Calculated properties

According to LAK on r2SCAN geometries, a Zn atom (bonded to 4 O; 2.44 Å from the defect) at interstitial H (charge -1; as a hydroxyl; nearest metals Zn at 2.3 Å, In at 2.4 Å, Zn at 2.4 Å, Zn at 2.5 Å and Zn at 2.8 Å) in amorphous InGaZnO4 (remark: such values missed their lab check; a learned potential made the glass; it may ionize in a larger cell; metals trap two of the electrons, and in HSE06 such forms are almost never as stable as charge +1; includes a lasting rearrangement of the glass) has a ⁶⁷Zn C_Q of 23.6 MHz.